Computed values

According to HSE06, a defect pair of Al replacing Si and Cu at an interstitial site (Al_Si–Cu_i) in quartz (silica) (P3221) (charge +1, spin 1/2, about C1 symmetry, nucleus: O with 2 Si at 1.63 to 1.64 Å, 2.62 Å from the atom with the most spin) has a smallest-magnitude principal value of the ¹⁷O hyperfine tensor of -8.82 MHz, an intermediate-magnitude principal value of the ¹⁷O hyperfine tensor of -8.94 MHz, a principal component of A(¹⁷O) with the largest absolute value of -16.9 MHz and a core contribution to the ¹⁷O Fermi contact term of 1.70 MHz.

At the ωB97M-V/C-PCM//B3LYP-D4 with no outer waters and a literature proton hydration energy level, the aqueous equilibrium [Ir(OH)5(H2O)]²⁻ ⇌ [Ir(OH)6]³⁻ + H⁺ (remark: the same calculation in ωB97M-V/SMD missed its lab check) shows a pK_a at 25 °C of 21.8.

At the LAK on r²SCAN geometries level, an O atom (neighbours Zn at 1.86 Å (which has 3 O), Zn at 1.91 Å (4 O), Zn at 1.97 Å (4 O); 2.17 Å from the defect) at an O vacancy holding one H (charge 0; as H on metal; the missing O was bonded to 1 Ga and 3 Zn; nearest metals Ga at 1.7 Å, Zn at 2.2 Å, Zn at 2.3 Å, Zn at 2.7 Å and Zn at 3.3 Å) in amorphous gallium-zinc oxide (1:5 Ga:Zn) (remark: a learned potential made the glass; it may ionize in a larger cell; this form is never the stable one in HSE06) shows a spin-up minus spin-down s-electron count in the atomic PAW sphere of 0.005 electrons and an atomic p spin population (PAW sphere) of 0.101 electrons.

According to RPBE//r²SCAN+rVV10, an inhibitor layer of bis(dimethylamino)dimethylsilane (bound by SiMe2(NMe2)2 → SiC6H17N2* + ½ H2) on bare Pt(111) slab (1.67 nm² cell) (remark: r2SCAN+rVV10 missed its lab check on layers' densities and losses) has a reaction energy per added molecule from 0 to 0.6 per nm² of 0.84 eV.

At the optB88-vdW//rev-vdW-DF2 level, a homoepitaxial Mo adatom layer on Mo(321) (1.11 nm² cell) (remark: not checked against measurements) shows an average formation energy per adsorbate with respect to solid Mo, 0.9 adsorbates/nm² of 0.50 eV, an average formation energy per adsorbate with respect to solid Mo, 5.4 adsorbates/nm² of -0.02 eV, an average formation energy per adsorbate with respect to solid Mo, 10.8 adsorbates/nm² of 0.00 eV and an average formation energy per adsorbate with respect to solid Mo, 16.2 adsorbates/nm² of 0.00 eV.

At the r2SCAN level, Al substituting for Mo at the coincidence interface of tetragonal MoSi2(110) with Ti-terminated TiN(111) (substituting on the most compressed Mo site, one solute atom per 0.71 nm², matched at 4:9 surface cells, rotated by 0.1°, TiN strained by 0.9% and 0.6%) (remark: not checked against measurements; an idealized interface, with no sites tried inside the TiN) shows an energy change on moving the solute from a substitutional site in bulk MoSi2 to the segregation site of -0.44 eV.

At the r²SCAN+rVV10 level, layered hexagonal (held flat) GaN with Mg on 16.7% of the cation sites and Ti on 16.7% of the cation sites (stress-free, one quasi-random Ga32Mg8Ti8N48 cell) shows an effective coordination number of Ga of 4.0, a d_mean(Ga), bond length of 1.978 Å, an effective coordination number of Mg of 4.6, a d_mean(Mg), bond length of 2.097 Å, an effective coordination number of Ti of 4.2 and a d_mean(Ti), bond length of 1.973 Å.

At the r2SCAN level, off-center O on Si's site in TiSi2 (Fddd) (with a the shortest axis and c the longest) (remark: not checked against measurements) shows a ΔEf relative to the most stable O site (Ti-rich limit set by E_f = 0 for a native defect) of 0.00 eV, a ΔEf relative to the most stable O site (Si-rich limit set by E_f = 0 for a native defect) of 2.60 eV and a relative formation energy of O (most stable site = 0) at chemical potentials midway between the two limits of 0.61 eV.

According to rev-vdW-DF2, V4Zn5 (I4/mmm) (remark: not checked against measurements) has a ΔfH at T = 298 K within the harmonic approximation of -0.049 eV per atom.

According to r²SCAN+rVV10, one Ti atom on free-standing pristine hexagonal bilayer SiO2 (at the transition state for passing through) has an out-of-plane distance from the center plane of the sheet of 1.20 Å, a Bader effective charge of Ti, positive for electron loss of 0.47 e, a μ_Ti (Hirshfeld) of 2.94 Bohr magnetons, a total magnetization of 4 Bohr magnetons, a distance of closest approach between Ti and O atoms of 2.61 Å and a distance of closest approach between Ti and Si atoms of 3.00 Å.

At the PBEsol + Boltzmann transport with a constant mean free path level, LiPtAl2 (Fm-3m) (r2SCAN structure) (remark: not checked against measurements) shows a [ρ(B) − ρ(0)]/ρ(0) (orbital, B ⊥ J, mean of three axes, Bλ = 100 T nm) of 0.56 %, a [ρ(B) − ρ(0)]/ρ(0) (orbital, B ⊥ J, mean of three axes, Bλ = 1000 T nm) of 19 %, a longitudinal Lorentz-force magnetoresistance Δρ/ρ0 (three-axis mean, B × mean free path = 100 T nm) of 0.46 % and a longitudinal Lorentz-force magnetoresistance Δρ/ρ0 (three-axis mean, B × mean free path = 1000 T nm) of 16 %.

At the transition-state theory on optB88-vdW//r²SCAN+rVV10 level, the reaction [C2H3O2]* + HfCp(NMe2)3 → NMe2* + [C2H3O2]Hf(C5H5)(NMe2)2 (HfCp(NMe2)3 = (cyclopentadienyl)tris(dimethylamido)hafnium) at a full inhibitor layer of acetic acid (bound by AcOH + NH2* → C2H3O2* + NH3; 4.3 per nm²) on amorphous Si3N4 with 4.3 NH2 and 4.3 NH per nm² (1.16 nm² cell, gas at 10 Pa) (remark: not checked against measurements; a higher saddle may lie on the way; its edge-sharing tetrahedra may be unusually reactive; one patch of a glass that a learned potential made; the slab has a lower form; with estimated vibrations) shows a log10(k/s⁻¹) from the adsorbed state at 250 °C of -21.9.